Crystal; Case; Functional; Remark; Fermi level, counted upwards from the conduction band minimum, at which the ion takes two electrons and parts into a neutral O vacancy and a distant ion (charge +1) [eV]
substitutional F at the O site in low-density amorphous InGaZnO4 (ρ = 4.75 g/cm³); O site whose first coordination shell was Ga, Ga, In and Zn at 1.84, 2.02, 2.25 and 2.35 Å, respectively; hybrid DFT (HSE06); "a learned potential made the glass; not checked against measurements; one site in one model"; 0.46